Computed values

Compound	Symmetry	System	Theory	Remark	Surface energy per unit area [J m⁻²]
Zr3Ni	Pnma	(110) surface, no spin	DFT-r2SCAN	-	1.7
silicon diphosphate (SiP₂O₇)	P6₃/m	(112̄0) surface plane	r2SCAN+rVV10	-	1.1
intermetallic MnFeCo₂	Fm3̄m	(100) surface plane	DFT-r2SCAN	-	2.6
K₆O₉S₂	Fm3̄m	(110) surface plane	DFT-r2SCAN	-	0.3
ScNi2Pt9CuZn3	Pmmm	(021) surface	DFT-r2SCAN	-	1.9
Ga₂GeTe	I4̄2d	(101) surface plane	r2SCAN+rVV10	may be polar	0.8
C16 Zr2Ni	I4/mcm	(101) surface, no spin	DFT-r2SCAN	-	1.9
Sb₂SeBr₄	P1	(102̄) surface plane	r2SCAN+rVV10	-	0.2
Mn₂₃B₂C₄	Imm2	(100) surface plane	DFT-r2SCAN	-	1.8
ordered Sc₀.₂₅Al₀.₇₅N	Cm	(101̄) surface plane	DFT-r2SCAN	-	1.9
AgCuZnSiSe4	I-4	(101) surface	DFT-r2SCAN	-	0.4
intermetallic Ba₂MnPd₂	P3̄m1	(0001) surface plane	DFT-r2SCAN	-	0.2
sodium hafnium nitride (NaHf₂N₃)	Fddd	(010) surface plane	DFT-r2SCAN	-	1.2
SnIn₆Pb₁₁Te₁₂I₆	Cm	(010) surface plane	r2SCAN+rVV10	-	0.5
sodium manganese oxide (Na₃MnO₄)	Pmn2₁	(120) surface plane	DFT-r2SCAN	-	0.4
Ca6Sc15Th2HfO32	Pm	(101) surface	DFT-r2SCAN	-	1.2
Sr4Ca2Hf3O10S2	P21/c	(100) surface	DFT-r2SCAN	-	0.5
AlCu₃LiSbO₆	P6₃22	(213̄0) surface plane	DFT-r2SCAN	-	1.1
rubidium yttrium bismuth telluride (RbY₂BiTe₂)	P3̄m1	(011̄1) surface plane	r2SCAN+rVV10	-	0.6
PdZn₁₃Cd₇Mg₁₄Se₃₅	P1	(010) surface plane	DFT-r2SCAN	-	0.4
iron zirconium silicide (Fe₂ZrSi)	Fm3̄m	(210) surface plane, non-spin-polarized	DFT-r2SCAN	-	2.7
radium silver sulfide (Ra₆AgS₅)	P3̄m1	(011̄4) surface plane	r2SCAN+rVV10	-	0.4
MgZr2Cu2	P4/mbm	(111) surface	DFT-r2SCAN	-	1.7
indium tin tantalum sulfide (In₄Sn₃Ta₃S₂₀)	P1	(021) surface plane	DFT-r2SCAN	perhaps lowered by a distortion	0.1
magnesium nickel silicide (MgNi₂Si₂)	I4/mmm	(103) surface plane, non-spin-polarized	DFT-r2SCAN	-	1.3
ordered Sn₀.₂₅Ge₀.₂₅Si₀.₅	I4̄2d	(100) surface plane	DFT-r2SCAN	-	1.1
Mo3As	Pm-3n	(100) surface	DFT-r2SCAN	-	1.8
Ba3InN	Pm-3m	(211) surface	DFT-r2SCAN	-	0.3
ReFeB4	Pmma	(111) surface	DFT-PBEsol	-	3.4
VMo	Pm-3m	(210) surface	DFT-PBEsol	-	3.3
yttrium orthoborate (YBO₃)	R3̄c	(101̄7) surface plane	r2SCAN+rVV10	-	1.3
cadmium zinc tin nitride (CdZnSn₂N₄)	I4̄	(123) surface plane	r2SCAN+rVV10	may be polar	1.8